Computed values

SiH3F(ads) → SiH3(ads) + F(ads) on the Mo(321) surface was studied in RPBE//rev-vdW-DF2 (remark: not checked against measurements), where its reaction energy with each species adsorbed separately equals -0.85 eV.
The reaction Hf(NMe2)4 → Hf(NMe2)3* + NMe2* (Hf(NMe2)4 = tetrakis(dimethylamido)hafnium) at a full inhibitor layer of methoxytrimethylsilane (bound by SiMe3(OMe) → SiC4H11O* + ½ H2; 2.5 per nm²) on clean Ru(0001) (1.57 nm² periodic slab model) was studied in optB88-vdW//r2SCAN+rVV10 (remark: not checked against measurements; the inhibitors move aside, over an unknown barrier), where its ΔE, separated reactants → adsorbed products equals -0.20 eV.